1. CH3OH adsorbed on Rh(111) precovered with 1.9 acac per nm², 1.57 nm² cell, acac: acetylacetonate: rev-vdW-DF2 (remark: this method missed its lab check on clean surfaces; the clean surface's cell may differ in width) change in adsorption energy relative to the clean surface (positive = weaker binding) -0.30 eV
2. amorphous SiO2 with 4.1 OH per nm², band of the rock of CH3 bonded to N (the 3rd highest in wavenumber of 4 such; one mode per cell) at the reacting site after the step O-H* + O-Hf(C5H5)(NMe2)2* → (O)2Hf(C5H5)(NMe2)* + HNMe2 (earlier: HfCp(NMe2)3 binds at O-H and loses NMe2 as HNMe2), 1.5 nm² cell: DFT (PBEsol) (remark: not checked against measurements; one small patch, and a learned potential made the glass; the product may have lower forms; rough, from few k-points) in-plane IR intensity per cell (x + y) 0.3 km/mol
3. *CH2CHCH2 + *O → *CH2CHCH + *OH on Mo(110): optB88-vdW//rev-vdW-DF2 (remark: not checked against measurements) reaction energy at infinite separation of the adsorbed species 0.75 eV
4. diamond cubic Si (space group Fd-3m), B on Si's site next to interstitial Mn, charge +1, spin 5/2, about C3v symmetry: HSE06 hybrid DFT net unpaired spin on all boron atoms combined 0.05 electrons, net unpaired spin on all manganese atoms combined 4.12 electrons, net unpaired spin on all silicon atoms combined 0.82 electrons
5. gaseous NH2Cl, name: chloroamine: PBE0-D3(BJ)//ωB97X-D3(BJ) (remark: not checked against measurements) IE_ad 9.42 eV, adiabatic electron affinity (anion is a weakly bound complex of fragments) 1.43 eV, VDE of the anion (dissociated into weakly bound fragments) 3.96 eV
6. a Si dangling bond (backed by two Si and one O) near the interface of SiO2 on Si(001), 1.2 Å into the Si from interface 1, total charge 0, reaction: Si-H + HF → Si-F + H2: r2SCAN meta-GGA (remark: one path at one site in one model; the reactants have a lower arrangement; not checked against measurements) forward energy barrier 1.02 eV, energy of reaction (final minus initial state) -1.33 eV
7. Ta(HF)NF3* on the N-terminated ε-TaN(10-11) surface: rev-vdW-DF2 (remark: some starts fell apart, so it may be short-lived) nearest-neighbour Ta_ads–N_surf distance 2.02 Å, shortest tantalum-tantalum bond from adsorbate to surface 2.98 Å, nearest-neighbour F_ads–Ta_surf distance 2.10 Å, nearest-neighbour N_ads–Ta_surf distance 2.08 Å, r_max(Ta–F), adsorbate-internal bonds 2.54 Å, F–H bond distance in the adsorbate 0.95 Å
8. TaC (space group Fm-3m, cubic), N at a vacancy trap on the Ta sublattice, N coordinated to 5 Ta, host C in off-lattice positions, vacancy formation energy included, N referenced to N2 gas and removed Ta to elemental Ta: PBEsol on rescaled r2SCAN geometries (remark: not checked against measurements) solution energy without ZPE correction 4.49 eV, zero-point-corrected dissolution energy (zero-point term from r²SCAN) 4.50 eV
9. fluorinated monoclinic ZrO2(-111), with 18.0 F per nm², band of the antisymmetric Zr-F stretch of F bonded to three Zr (mixed with the Zr-F stretch of F bonded to two Zr; 3 modes per cell), in-plane cell area of 1.3 nm²: r2SCAN+rVV10 (remark: such values missed their lab check in r2SCAN+rVV10) position of the band's lowest-lying mode in the harmonic approximation 512 cm^-1, max. harmonic freq. in the band 521 cm^-1
10. AlAs, C dopant on an Al site (CAl), Δμ_i = 0 for all elements, relative to the elemental phases: r2SCAN with HSE06 band edges (remark: not checked against measurements) ΔH_f (E_F = E_VBM + E_g/2) 5.50 eV, most stable charge state with the Fermi level at midgap 1 e
11. bare anatase TiO2(101), ordered monolayer of the thiol C8H18S (R-SH → RS* + H*, R = octyl, H* on a surface anion), 5.17 molecules per nm², 2 per cell: BEEF-vdW on rev-vdW-DF2 geometries (remark: this kind of calculation missed its lab check; such changes were mostly too negative; protons moved, so the layer isn't quite the equation's product) work function shift ΔΦ on coating (vacuum-level step, excluding band bending) -1.29 eV
12. one Pt atom on a free-standing 1H-MoS2 sheet with an isolated Mo vacancy: RPBE on r2SCAN+rVV10 geometries (remark: not checked against measurements; leaving the opening costs more) E_b for penetration through the sheet, from the most stable site 0.59 eV
13. gaseous Al(NMe3), name: (trimethylamine)aluminium: ωB97M-V//ωB97X-D3(BJ) spin multiplicity of the lowest electronic state 2
14. the gas-phase ligand exchange MoF6 + Al(N(CH3)2)3 → Mo(N(CH3)2)F5 + Al(N(CH3)2)2F: ωB97M-V//ωB97X-D3(BJ) Eckart tunnelling correction κ for the highest-energy TS at 100 °C 1, Eckart tunnelling correction κ for the highest-energy TS at 200 °C 1, Eckart tunnelling correction κ for the highest-energy TS at 300 °C 1, Eckart tunnelling correction κ for the highest-energy TS at 400 °C 1
15. Te-substituted GaN (P63mc, N-site dopant fraction 2.08%, dopant density 9.2×10²⁰ cm⁻³), periodic dopants in the neutral charge state, lattice vectors of the r2SCAN-relaxed undoped host, spin-orbit effects omitted: LAK on r2SCAN geometries (remark: not checked against measurements) electron Fermi energy (E_F − E_c) from the unperturbed host band structure at the same carrier concentration 1.134 eV, g(E_F) of the undoped host in the rigid-band model at equal electron concentration 1.7e+21 per eV per cm³
16. monocation [La(C2O4)(H2O)7]⁺ in water solution, capped square antiprismatic, singlet, ligand bound by 2 carboxyl O; ligand, in any protonation state: oxalate: B3LYP-D4/C-PCM with no outer waters largest harmonic vibrational wave number ν̃ 3845 cm^-1